Calculated properties

According to SevenNet-l3i5 (machine-learned potential), Ni2AgCuSn4 (space group P2/m) has a bulk modulus of 76 GPa. At the PET-OMAD-S (machine-learned potential) level, SiC (silicon carbide) (space group Imm2) shows a bulk modulus of 184 GPa. Experimentally, SiC (β (cubic), F-43m) has a bulk modulus of 210 GPa. At the DFT (PBE) level, RuTe2 (ruthenium ditelluride) (space group Pa-3) shows a bulk modulus of 113 GPa. According to SevenNet-l3i5 (machine-learned potential), ordered SrZr0.5Hf0.5O3 (space group P4mm) has a bulk modulus of 145 GPa. According to PET-MAD-S 1.6 (machine-learned potential), löllingite (iron diarsenide) has a bulk modulus of 137 GPa. According to MACE-MPA-0 (machine-learned potential), Li2CS3 (space group P63/mcm) has a bulk modulus of 40 GPa. At the r2SCAN meta-GGA level, alpha-tin shows a bulk modulus of 44 GPa. In experiments on it, the bulk modulus is 42.6 GPa (α (diamond cubic)). At the PBE+D3(BJ) level, ordered CdSe0.5Te0.5 (space group R3m) shows a bulk modulus of 45 GPa.